Computed values

A Li-on-Ca substitution (LiCa) in langasite-type Ca3Al3NbSi2O14 was studied in DD-RSH-CAM, where its E(0/-1) - E_VBM equals 2.62 eV and its E_CBM - E(0/-1) equals 5.05 eV.
A Sb-on-Te substitution (SbTe) in Ca3TeO6 [P21/c] was studied in HSE06 (remark: further charges may be stable), where its E(+1/0) - E_VBM equals 0.75 eV, its E_CBM - E(+1/0) equals 4.70 eV, its E(0/-1) - E_VBM equals 0.89 eV and its E_CBM - E(0/-1) equals 4.56 eV.